Calculated properties

Calculations on c-[CCH(O)CH$_2$CH$_2$CCHCH$_2$CH$_2$]* + O* → c-[CCH(O)CH$_2$CH$_2$CCHCH$_2$CH]* + OH* on Ru(0001) with rev-vdW-DF2 yield a C-H distance in the transition state (breaking bond) of 1.45 Å, a H-O distance in the transition state (forming bond) of 1.22 Å, a magnitude of the transition state's imaginary frequency (rigid slab) of 1303 cm-1, a net Bader charge on the adsorbate in the transition state of -1.75 e and a zero-point correction to the forward barrier of -0.14 eV.
Calculations on the reaction Mo((CH3)3CN)2(N(CH3)2)2* → Mo((CH3)3CN)2(CH3NCH2)(N(CH3)2)* + H* on Mo(110) precovered with 9.1 NH per nm² (1.75 nm² cell) with rev-vdW-DF2 (remark: the layer rearranges into a higher form than its reference, and a lower one may exist) yield a C-H distance in the transition state (breaking bond) of 1.60 Å, a magnitude of the transition state's imaginary frequency (rigid slab) of 870 cm-1, a net Bader charge on the adsorbate in the transition state of -1.75 e and a zero-point correction to the forward barrier of 0.02 eV.